Computed values

- K2 La1 O4 Y1 (space group P2/m, No. 10), +3.38% shear, axes [010] and [001]: SevenNet-0 (machine-learned potential) strain energy 1.684 meV per atom, σ_shear 0.903 GPa
- Ca1 Ni4 O2 S6 (space group R-3m, No. 166): HSE03 (remark: doubtful) volume 19 Å³/atom
- Ag2 Cd1 S4 V1 (space group I-4, No. 82): r²SCAN+rVV10 volume 22 Å³/atom
- Mo1 N1 Sc1 Sn1 (space group P-6m2, No. 187): PBEsol K_0 152 GPa
- Ge1 Si1 Sn1 (space group P-3m1, No. 164), +5.4% shear, axes [11-20] and [1-100]: r2SCAN softest optical mode frequency at q = 0 (negative if unstable) 43.11 1/cm
- Cu1 S3 Sr1 Y1 (space group Cmcm, No. 63): r2SCAN directionally averaged hole effective mass (harmonic mean) 0.704 mₑ
- shandite-type Ni3In2Se2, (11-20) biaxial strain, ε = -2.25%: PET-OMAD-S (machine-learned potential) strain energy 7.535 meV per atom, average in-plane stress (tensile positive) -3.355 GPa
- rock-salt CdO, uniaxial [001] strain of -0.8%: r2SCAN density 8.204 g cm⁻³, average nearest-neighbor distance ⟨d_NN⟩ 2.334 angstrom, shortest Cd–neighbor distance in the first coordination shell 2.334 angstrom, longest Cd bond length in the first coordination shell 2.360 angstrom, mean lateral strain ε_lat 0.278 % [measured: unstrained CdO (Fm-3m): density 8.15 g/cm³ (293 K, crystalline)]